Task: estimate the PBEsol result for GdTe2(100) (space group No. 129) (thickness t = 8.8 Å).
Answer: average nearest-neighbor distance 3.054 Å, film thickness (nucleus to nucleus) 6.936 Å and shortest nearest-neighbor distance 3.012 Å

Q: What does HSE06 give for the (100) surface of RbCaCl3 (space group P4/mbm) (11.1 Å film)?
A: The average nearest-neighbor distance is 2.805 Å, the film thickness (nucleus to nucleus) is 10.26 Å and the shortest nearest-neighbor distance is 2.593 Å.

Task: estimate the PBEsol result for AlIrMnNb(110) (space group No. 216) (thickness t = 4.3 Å).
Answer: average nearest-neighbor distance 2.496 Å, film thickness (nucleus to nucleus) 2.442 Å and shortest nearest-neighbor distance 2.438 Å

Task: estimate the r²SCAN+rVV10 result for a 2D slab of ordered PdSe0.5S1.5 (space group No. 7) (2-layer).
Answer: average nearest-neighbor distance 2.222 Å, geometric thickness (center to center of the outermost atoms) 12.98 Å and average interlayer spacing 7.658 Å

Q: What does r2SCAN give for Rh2Ca2Sb(100) (space group No. 15) (thickness t = 14.4 Å)?
A: The average nearest-neighbor distance is 2.744 Å, the film thickness (nucleus to nucleus) is 12.63 Å and the shortest nearest-neighbor distance is 2.553 Å.

Q: What does r2SCAN give for Mo5V2(001) (space group No. 12) (thickness t = 20.4 Å)?
A: The average nearest-neighbor distance is 2.625 Å, the film thickness (nucleus to nucleus) is 19.27 Å and the shortest nearest-neighbor distance is 2.474 Å.

Q: What does PBEsol give for PtLa2Si2(010) (space group No. 12) (thickness t = 4.3 Å)?
A: The average nearest-neighbor distance is 2.563 Å, the film thickness (nucleus to nucleus) is 3.686 Å and the shortest nearest-neighbor distance is 2.320 Å.

Task: estimate the HSE06 result for SnBaO3(11-20) (space group No. 148) (thickness t = 11.4 Å).
Answer: average nearest-neighbor distance 2.138 Å, film thickness (nucleus to nucleus) 10.67 Å and shortest nearest-neighbor distance 1.948 Å